Simulation summary

crystal  space group  system  functional  P-wave modulus (AMSET input) [GPa]
monoclinic K2InGaSn4  P21  -  strained cells' stresses (r2SCAN+rVV10)  75
tetragonal LaAgSe2  P-421m  -  strained cells' stresses (r2SCAN+rVV10)  81
trigonal LaCuZnP2  P3m1  temperature: 900, bands: hse06, carriers: electrons, doping: 19  strained cells' stresses (r2SCAN)  144
WMoI4  Cmc21  temperature: 600, carriers: holes, doping: 19  r2SCAN meta-GGA  17
tetragonal AgCuInGaTe4  I-4  -  strained cells' stresses (r2SCAN+rVV10)  77
orthorhombic Ba2Cu2O5  Pna21  -  strained cells' stresses (r2SCAN+U)  68
tetragonal ZnSb2O4  P42/mbc  temperature: 900, carriers: holes, doping: 19  r2SCAN meta-GGA  79
triclinic Mg3Cd5Se16  P1  temperature: 600, bands: hse06, carriers: holes, doping: 19  strained cells' stresses (r2SCAN+rVV10)  95
orthorhombic Ge3O3N2  Cmc21  temperature: 300, bands: hse06, carriers: electrons, doping: 19  strained cells' stresses (r2SCAN)  130
SiTe2  P21/c  temperature: 900, bands: hse06, carriers: electrons, doping: 19  strained cells' stresses (r2SCAN)  17
ilmenite-type CuVO3  R-3  -  strained cells' stresses (r2SCAN)  219
rhombohedral Ir2Si3S3  R-3  temperature: 900, bands: hse06, carriers: holes, doping: 19  strained cells' stresses (r2SCAN+rVV10)  278
trigonal Mg2As2Te2Se3  P-3m1  temperature: 600, carriers: electrons, doping: 19  strained cells' stresses (r2SCAN+rVV10)  75
cubic YPtSb  F-43m  temperature: 900, bands: hse06, carriers: holes, doping: 19  strained cells' stresses (r2SCAN)  178
orthorhombic SrPt2As2  Pbcn  temperature: 600, bands: hse06, carriers: electrons, doping: 19  strained cells' stresses (r2SCAN)  137
α-ZrNI  Pmmn  temperature: 300, bands: hse06, carriers: electrons, doping: 18  strained cells' stresses (r2SCAN+rVV10)  79
Sr10Au5Bi2Sb3  I4/mmm  temperature: 600, bands: hse06, carriers: electrons, doping: 19  strained cells' stresses (r2SCAN+rVV10)  75
trigonal YCdSbTe  P3m1  temperature: 900, bands: hse06, carriers: holes, doping: 19  strained cells' stresses (r2SCAN)  75
tetragonal LiAuGa2Te4  I-4  -  strained cells' stresses (r2SCAN+rVV10)  66
tetragonal Ag2CuTaTe4  P-42m  temperature: 600, bands: hse06, carriers: electrons, doping: 19  strained cells' stresses (r2SCAN)  41
orthorhombic TlIn3S3  Pnnm  temperature: 600, bands: hse06, carriers: electrons, doping: 19  strained cells' stresses (r2SCAN)  54
NiAs-type MgPo  P63/mmc  -  strained cells' stresses (r2SCAN+rVV10)  72
CdGeO3 perovskite  Pnma  temperature: 300, bands: hse06, carriers: electrons, doping: 19  strained cells' stresses (r2SCAN)  363
Si2Te3  P6122  -  strained cells' stresses (r2SCAN+rVV10)  30